{"formula": "α-cristobalite SiO₂(101) surface with 4.9 single silanol groups per nm²", "case": "band of the C-C stretch of CH bonded to two C and Ru (the lower in wavenumber of 2 such; one mode per cell) at the reacting site before the step O-Ru(C5H5)* + H2O + H2O → O-Ru(OH)* + CpH + H2O (earlier: RuCp2 binds at O-H and loses Cp as CpH), 1.6 nm² per periodic cell", "xc": "rev-vdW-DF2", "mean length of the stretching bonds [Å]": 1.441}
{"formula": "hydroxylated monoclinic HfO2(-111), with 2.3 terminal OH and 2.3 bridging OH per nm²", "case": "band of the O-H stretch of OH bonded to Hf and Ru (one mode per cell) at the reacting site after the step O-H* + Ru(EtCp)(dmpd) → O-Ru(EtCp)* + Hdmpd (dmpd = 2,4-dimethylpentadienyl), 1.3 nm² cell", "xc": "rev-vdW-DF2", "remark": "the product may have lower forms", "mean length of the stretching bonds [Å]": 0.970}
{"formula": "(OH + H)/Si(100)-(2×1) with one pair on every dimer and all pairs oriented alike along the row", "case": "band of the Mo-O stretch of O bonded to Mo and Si (mixed with the Si-O stretch of O bonded to Mo and Si; one mode per cell) at the reacting site after the step O-H* + MoO2Cl2 → O-MoO2Cl* + HCl, 1.2 nm² per periodic cell", "xc": "r2SCAN+rVV10", "remark": "the product may have lower forms", "mean length of the stretching bonds [Å]": 1.862, "Cartesian force constant between the bond's two atoms (along the bond) [eV/Å²]": 21.8, "share of the named motion in the band [%]": 48}
{"formula": "bare Ru(0001)", "case": "band of the C-H stretch of CH3 bonded to N (the 4th highest in wavenumber of 4 such; one mode per cell) at the reacting site after the step Ti(NMe2)4 → Ti(NMe2)3* + NMe2*, 1.0 nm² cell", "xc": "r2SCAN+rVV10", "remark": "the product may have lower forms", "mean length of the stretching bonds [Å]": 1.112, "Cartesian force constant between the bond's two atoms (along the bond) [eV/Å²]": 24.4}
{"formula": "AlN(10-10) fully covered with Al–NH₂ and N–H groups (one adsorbate per top-layer Al or N)", "case": "band of the N-C stretch of CH3 bonded to N (mixed with the N-C stretch of CH2 bonded to C and N; C-C stretch of CH3 bonded to C; the highest in wavenumber of 3 such; one mode per cell) at the reacting site after the step N-H* + Hf(NEtMe)4 → N-Hf(NEtMe)3* + HNEtMe, 0.9 nm² per periodic cell", "xc": "DFT (PBEsol)", "remark": "the product may have lower forms", "mean length of the stretching bonds [Å]": 1.448}
{"formula": "β-Si3N4(0001) with 6.0 NH2 and 6.0 NH per nm²", "case": "band of the symmetric N-H stretch of weakly hydrogen-bonded NH2 bonded to Si (6 modes per cell) at the reacting site before the step N-H* + HfBr4 → N-HfBr3* + HBr, 1.5 nm² cell", "xc": "r2SCAN+rVV10", "mean length of the stretching bonds [Å]": 1.011, "Cartesian force constant between the bond's two atoms (along the bond) [eV/Å²]": 41.8, "hydrogen-bond length from H to N [Å]": 2.24}
{"formula": "amorphous InGaZnO4 with 6.9 OH per nm²", "case": "band of the Ga-O stretch of OH bonded to Ga (one mode per cell) at the reacting site after the step O-SiH3* + H2O → O-SiH2(OH)* + H2 (earlier: SiH3(NiPr2) binds at O-H and loses NiPr2 as HNiPr2), 1.2 nm² cell", "xc": "DFT (PBEsol)", "remark": "one small patch, and a learned potential made the glass; the product may have lower forms", "mean length of the stretching bonds [Å]": 1.837}
{"formula": "bare Mo(110) surface", "case": "band of the antisymmetric N-C stretch of CH3 bonded to N (mixed with the rock of CH3 bonded to N; one mode per cell) at the reacting site before the step NMe2* + H* → HNMe2 (earlier: HNMe2 dissociates at a bond to H), 1.1 nm² per periodic cell", "xc": "DFT (PBEsol)", "mean length of the stretching bonds [Å]": 1.463}
{"formula": "OH-functionalized 4H-SiC(0001) with one group per top-layer Si atom", "case": "band of the Si-O stretch of OH bonded to Si (the lower in wavenumber of 2 such; 8 modes per cell) at the reacting site before the step O-H* + MoO2Cl2 → O-MoO2Cl* + HCl, 1.0 nm² per periodic cell", "xc": "DFT (PBEsol)", "remark": "an idealized termination", "mean length of the stretching bonds [Å]": 1.665}
{"formula": "pristine Ge(100) in the p(2×2) asymmetric-dimer structure", "case": "band of the antisymmetric C-H stretch of CH3 bonded to C (7 modes per cell) at the reacting site after the step Hf(NEtMe)4 → Hf(NEtMe)3* + NEtMe*, 1.3 nm² per periodic cell", "xc": "rev-vdW-DF2", "remark": "the product may have lower forms", "mean length of the stretching bonds [Å]": 1.102}
{"formula": "bare Rh(111)", "case": "band of the symmetric C-H stretch of CH3 bonded to Al (one mode per cell) at the reacting site before the step Cl* + AlMe2* → AlMe2Cl (earlier: AlMe2Cl monomer dissociates at its bond to Cl), 1.0 nm² cell", "xc": "rev-vdW-DF2", "mean length of the stretching bonds [Å]": 1.102}
{"formula": "α-Al₂O₃(0001) (hydroxylated, bridging OH: 15.3 nm⁻²)", "case": "band of the Al-O stretch of OH bonded to two Al (mixed with the symmetric Mo-F stretch of F bonded to Mo; 3 modes per cell) at the reacting site after the step O-H* + MoF6 → O-MoF5* + HF, 1.4 nm² per periodic cell", "xc": "DFT (PBEsol)", "remark": "the product may have lower forms", "mean length of the stretching bonds [Å]": 1.811}